Computed values

[r2SCAN] tetragonal Ti2CrNiRh2Al2 (P-4m2, No. 115): real part of the dielectric constant at a wavelength of 633 nm = 7.7, imaginary permittivity ε″ at 633 nm = 24
[r2SCAN] monoclinic SrPdO(PO4) (C2/c, No. 15): real part of the dielectric constant at a wavelength of 633 nm = 4.4, imaginary permittivity ε″ at 633 nm = 0.68
[r2SCAN] cubic V2WMo (Fm-3m, No. 225): real part of the dielectric constant at a wavelength of 633 nm = 0.06, imaginary permittivity ε″ at 633 nm = 27
[r2SCAN] tetragonal SrScZrPt2 (I-4m2, No. 119): real part of the dielectric constant at a wavelength of 633 nm = 5.5, imaginary permittivity ε″ at 633 nm = 15